Computed values

With HSE06 on r²SCAN geometries, we obtain for a Zn atom (bonded to 4 O; to 5 O without the defect; 2.50 Å from the defect) at an O vacancy holding two H (charge 0; as two H on metals; the missing O was bonded to 2 In, 1 Ga and 1 Zn; nearest metals In at 2.0 Å, Ga at 2.3 Å, In at 2.5 Å, Zn at 2.5 Å and Zn at 3.4 Å) in amorphous InGaZnO4 of low density (4.75 g/cm³) (remark: such values missed their lab check; a learned potential made the glass) a C_Q (e²qQ/h) of ⁶⁷Zn of -46.6 MHz.